polar orthorhombic (Pca21) HfO2 with Ca on 3.12% of the cation sites and compensating vacancies on 1.56% of the O sites, (111) film at -1% biaxial strain, one quasi-random Hf31CaO63 cell, single domain, axis 1 the long one and 3 along the polarization as counted from fluorite
functional: DFT (PBEsol)
remark: not checked against measurements
piezoelectric strain coefficient d33,f of a clamped thin film, normal to the film plane: -2.41 pm/V

Al₀.₆₇Sc₀.₃₃N (wurtzite), La content 16.7% of cation sites, (0001) film, -1% biaxial strain, one Al₂₄Sc₁₆La₈N₄₈ SQS, single-domain
functional: DFT-LDA
remark: the same calculation in r2SCAN+rVV10 missed its lab check
piezoelectric strain coefficient d33,f of a clamped thin film, normal to the film plane: 10.93 pm/V

AlN (wurtzite), Y content 8.33% of cation sites, (0001) film, -3% biaxial strain, one Al₄₄Y₄N₄₈ SQS, single-domain
functional: r2SCAN meta-GGA
remark: the same calculation in r2SCAN+rVV10 missed its lab check
piezoelectric strain coefficient d33,f of a clamped thin film, normal to the film plane: 2.74 pm/V

polar orthorhombic (Pca21) ZrO2 with La on 6.25% of the cation sites and Ta on 6.25% of the cation sites, (001) film at +2% biaxial strain, one quasi-random Zr28La2Ta2O64 cell, single domain, axis 1 the long one and 3 along the polarization as counted from fluorite
functional: DFT-LDA
remark: not checked against measurements
piezoelectric strain coefficient d33,f of a clamped thin film, normal to the film plane: -7.95 pm/V

polar orthorhombic (Pca21) HfO₂ with Sc on 12.5% of the cation sites and compensating vacancies on 3.12% of the O sites, single-domain (111) epitaxial film at -2% in-plane biaxial strain, single Hf₂₈Sc₄O₆₂ SQS, 1 ∥ long axis, 3 ∥ polarization defined relative to the fluorite phase
functional: r2SCAN meta-GGA
remark: not checked against measurements
piezoelectric strain coefficient d33,f of a clamped thin film, normal to the film plane: -3.71 pm/V

wurtzite GaN with Gd on 8.33% of the cation sites, (0001) film at +1% biaxial strain, one quasi-random Ga44Gd4N48 cell, single domain
functional: DFT-LDA
remark: the same calculation in r2SCAN+rVV10 missed its lab check
piezoelectric strain coefficient d33,f of a clamped thin film, normal to the film plane: 3.91 pm/V

polar orthorhombic (Pca21) ZrO₂ with Lu on 6.25% of the cation sites and compensating vacancies on 1.56% of the O sites, single-domain (111) epitaxial film at +2% in-plane biaxial strain, single Zr₃₀Lu₂O₆₃ SQS, 1 ∥ long axis, 3 ∥ polarization defined relative to the fluorite phase
functional: r2SCAN meta-GGA
remark: not checked against measurements
piezoelectric strain coefficient d33,f of a clamped thin film, normal to the film plane: 1.43 pm/V

HfO₂:(Y,Ta) in the polar Pca2₁ phase, on 6.25% and 6.25% of cation sites respectively, single-domain (001) epitaxial film at 0% in-plane biaxial strain, single Hf₂₈Y₂Ta₂O₆₄ SQS, 1 ∥ long axis, 3 ∥ polarization defined relative to the fluorite phase
functional: r2SCAN meta-GGA
remark: not checked against measurements
piezoelectric strain coefficient d33,f of a clamped thin film, normal to the film plane: -3.32 pm/V

wurtzite AlN co-doped with Zn (8.33% of cation sites) and Hf (8.33% of cation sites), (0001) film, +3% biaxial strain, one Al₄₀Zn₄Hf₄N₄₈ SQS, single-domain
functional: DFT (PBEsol)
remark: the same calculation in r2SCAN+rVV10 missed its lab check
piezoelectric strain coefficient d33,f of a clamped thin film, normal to the film plane: 12.71 pm/V

wurtzite AlN co-doped with Ca (8.33% of cation sites) and Si (8.33% of cation sites), (0001) film, +2% biaxial strain, one Al₄₀Ca₄Si₄N₄₈ SQS, single-domain
functional: DFT (PBEsol)
remark: the same calculation in r2SCAN+rVV10 missed its lab check
piezoelectric strain coefficient d33,f of a clamped thin film, normal to the film plane: 7.75 pm/V

Hf₀.₅Zr₀.₅O₂:(Ga,Ta) in the polar Pca2₁ phase, on 12.5% and 12.5% of cation sites respectively, zero external stress, one Hf₁₂Zr₁₂Ga₄Ta₄O₆₄ SQS supercell, one domain, index 1 for the long axis and 3 for the polar axis, pointing along P relative to fluorite
functional: r2SCAN+rVV10
remark: not checked against measurements; functionals disagree widely
clamped-film piezoelectric coefficient d33,f along c: -5.67 pm/V

polar orthorhombic (Pca21) Hf0.5Zr0.5O2 with Er on 6.25% of the cation sites and compensating vacancies on 1.56% of the O sites, (111) film at 0% biaxial strain, one quasi-random Hf15Zr15Er2O63 cell, single domain, axis 1 the long one and 3 along the polarization as counted from fluorite
functional: r2SCAN+rVV10
remark: not checked against measurements
piezoelectric strain coefficient d33,f of a clamped thin film, normal to the film plane: -1.93 pm/V

polar orthorhombic (Pca21) ZrO₂ with Ba on 3.12% of the cation sites and compensating vacancies on 1.56% of the O sites, single-domain (001) epitaxial film at -1% in-plane biaxial strain, single Zr₃₁BaO₆₃ SQS, 1 ∥ long axis, 3 ∥ polarization defined relative to the fluorite phase
functional: r2SCAN meta-GGA
remark: not checked against measurements
piezoelectric strain coefficient d33,f of a clamped thin film, normal to the film plane: -3.02 pm/V

GaN (wurtzite), Sc content 41.7% of cation sites, (0001) film, +2% biaxial strain, one Ga₂₈Sc₂₀N₄₈ SQS, single-domain
functional: r2SCAN meta-GGA
remark: the same calculation in r2SCAN+rVV10 missed its lab check
piezoelectric strain coefficient d33,f of a clamped thin film, normal to the film plane: 17.35 pm/V

wurtzite Al0.75Sc0.25N with Ga on 16.7% of the cation sites, (0001) film at +1% biaxial strain, one quasi-random Al28Sc12Ga8N48 cell, single domain
functional: DFT (PBEsol)
remark: the same calculation in r2SCAN+rVV10 missed its lab check
piezoelectric strain coefficient d33,f of a clamped thin film, normal to the film plane: 11.22 pm/V

polar orthorhombic (Pca21) HfO2 with Mg on 9.38% of the cation sites and compensating vacancies on 4.69% of the O sites, stress-free, one quasi-random Hf29Mg3O61 cell, single domain, axis 1 the long one and 3 along the polarization as counted from fluorite
functional: DFT (PBEsol)
remark: not checked against measurements; functionals disagree widely
clamped-film piezoelectric coefficient d33,f along c: -2.30 pm/V

wurtzite AlN with Ca on 8.33% of the cation sites and Ti on 8.33% of the cation sites, (0001) film at +1% biaxial strain, one quasi-random Al40Ca4Ti4N48 cell, single domain
functional: DFT-LDA
remark: the same calculation in r2SCAN+rVV10 missed its lab check
piezoelectric strain coefficient d33,f of a clamped thin film, normal to the film plane: 8.32 pm/V

wurtzite AlN with Zn on 16.7% of the cation sites and Si on 16.7% of the cation sites, (0001) film at +2% biaxial strain, one quasi-random Al32Zn8Si8N48 cell, single domain
functional: r2SCAN meta-GGA
remark: the same calculation in r2SCAN+rVV10 missed its lab check
piezoelectric strain coefficient d33,f of a clamped thin film, normal to the film plane: 4.44 pm/V

polar orthorhombic (Pca21) Hf₀.₅Zr₀.₅O₂ with Mg on 3.12% of the cation sites and compensating vacancies on 1.56% of the O sites, single-domain (001) epitaxial film at 0% in-plane biaxial strain, single Zr₁₆Hf₁₅MgO₆₃ SQS, 1 ∥ long axis, 3 ∥ polarization defined relative to the fluorite phase
functional: DFT-LDA
remark: not checked against measurements
piezoelectric strain coefficient d33,f of a clamped thin film, normal to the film plane: -3.72 pm/V

Al₀.₇₅Sc₀.₂₅N (wurtzite), B content 8.33% of cation sites, (0001) film, -2% biaxial strain, one Al₃₂Sc₁₂B₄N₄₈ SQS, single-domain
functional: r2SCAN+rVV10
remark: this method missed its lab check
piezoelectric strain coefficient d33,f of a clamped thin film, normal to the film plane: 5.82 pm/V

wurtzite AlN co-doped with Zn (8.33% of cation sites) and Ti (8.33% of cation sites), (0001) film, +1% biaxial strain, one Al₄₀Zn₄Ti₄N₄₈ SQS, single-domain
functional: r2SCAN+rVV10
remark: this method missed its lab check
piezoelectric strain coefficient d33,f of a clamped thin film, normal to the film plane: 6.53 pm/V

polar orthorhombic (Pca21) HfO2 with Er on 6.25% of the cation sites and compensating vacancies on 1.56% of the O sites, (001) film at -2% biaxial strain, one quasi-random Hf30Er2O63 cell, single domain, axis 1 the long one and 3 along the polarization as counted from fluorite
functional: DFT-LDA
remark: not checked against measurements
piezoelectric strain coefficient d33,f of a clamped thin film, normal to the film plane: -2.14 pm/V

polar orthorhombic (Pca21) ZrO2 with Sc on 6.25% of the cation sites and compensating vacancies on 1.56% of the O sites, (111) film at -1% biaxial strain, one quasi-random Zr30Sc2O63 cell, single domain, axis 1 the long one and 3 along the polarization as counted from fluorite
functional: DFT (PBEsol)
remark: not checked against measurements
piezoelectric strain coefficient d33,f of a clamped thin film, normal to the film plane: -2.11 pm/V

polar orthorhombic (Pca21) ZrO₂ with Ga on 12.5% of the cation sites and compensating vacancies on 3.12% of the O sites, single-domain (111) epitaxial film at +2% in-plane biaxial strain, single Zr₂₈Ga₄O₆₂ SQS, 1 ∥ long axis, 3 ∥ polarization defined relative to the fluorite phase
functional: r2SCAN meta-GGA
remark: not checked against measurements; the polar phase is strongly distorted
piezoelectric strain coefficient d33,f of a clamped thin film, normal to the film plane: 1.16 pm/V

ZrO₂:(La,Ta) in the polar Pca2₁ phase, on 12.5% and 12.5% of cation sites respectively, zero external stress, one Zr₂₄La₄Ta₄O₆₄ SQS supercell, one domain, index 1 for the long axis and 3 for the polar axis, pointing along P relative to fluorite
functional: r2SCAN+rVV10
remark: not checked against measurements; the polar phase is strongly distorted; functionals disagree widely
clamped-film piezoelectric coefficient d33,f along c: -24.62 pm/V

Pca2₁ Hf₀.₅Zr₀.₅O₂ with 6.25% Ce on the cation sites, single-domain (001) epitaxial film at -2% in-plane biaxial strain, single Hf₁₅Zr₁₅Ce₂O₆₄ SQS, 1 ∥ long axis, 3 ∥ polarization defined relative to the fluorite phase
functional: r2SCAN meta-GGA
remark: not checked against measurements
piezoelectric strain coefficient d33,f of a clamped thin film, normal to the film plane: -1.90 pm/V

wurtzite AlN co-doped with Mg (16.7% of cation sites) and Ta (8.33% of cation sites), (0001) film, -2% biaxial strain, one Al₃₆Mg₈Ta₄N₄₈ SQS, single-domain
functional: r2SCAN meta-GGA
remark: the same calculation in r2SCAN+rVV10 missed its lab check
piezoelectric strain coefficient d33,f of a clamped thin film, normal to the film plane: 3.80 pm/V

polar Pca2₁ orthorhombic ZrO₂, film orientation (011), biaxial strain +1%, domain state: single, tensor axes: 1 = long axis, 3 = P direction from the fluorite reference
functional: r2SCAN meta-GGA
remark: not checked against measurements
piezoelectric strain coefficient d33,f of a clamped thin film, normal to the film plane: -2.58 pm/V

polar orthorhombic (Pca21) Hf₀.₅Zr₀.₅O₂ with Ba on 3.12% of the cation sites and compensating vacancies on 1.56% of the O sites, single-domain (111) epitaxial film at +1% in-plane biaxial strain, single Zr₁₆Hf₁₅BaO₆₃ SQS, 1 ∥ long axis, 3 ∥ polarization defined relative to the fluorite phase
functional: DFT-LDA
remark: not checked against measurements
piezoelectric strain coefficient d33,f of a clamped thin film, normal to the film plane: -1.69 pm/V

polar orthorhombic (Pca21) Hf₀.₅Zr₀.₅O₂ with Be on 3.12% of the cation sites and compensating vacancies on 1.56% of the O sites, single-domain (001) epitaxial film at 0% in-plane biaxial strain, single Zr₁₆Hf₁₅BeO₆₃ SQS, 1 ∥ long axis, 3 ∥ polarization defined relative to the fluorite phase
functional: r2SCAN+rVV10
remark: not checked against measurements
piezoelectric strain coefficient d33,f of a clamped thin film, normal to the film plane: -3.67 pm/V

polar orthorhombic (Pca21) ZrO₂ with Mg on 6.25% of the cation sites and compensating vacancies on 3.12% of the O sites, single-domain (001) epitaxial film at +2% in-plane biaxial strain, single Zr₃₀Mg₂O₆₂ SQS, 1 ∥ long axis, 3 ∥ polarization defined relative to the fluorite phase
functional: r2SCAN+rVV10
remark: not checked against measurements
piezoelectric strain coefficient d33,f of a clamped thin film, normal to the film plane: -4.68 pm/V

polar orthorhombic (Pca21) Hf₀.₅Zr₀.₅O₂ with Al on 6.25% of the cation sites and compensating vacancies on 1.56% of the O sites, single-domain (111) epitaxial film at -1% in-plane biaxial strain, single Hf₁₅Zr₁₅Al₂O₆₃ SQS, 1 ∥ long axis, 3 ∥ polarization defined relative to the fluorite phase
functional: r2SCAN+rVV10
remark: not checked against measurements
piezoelectric strain coefficient d33,f of a clamped thin film, normal to the film plane: -7.24 pm/V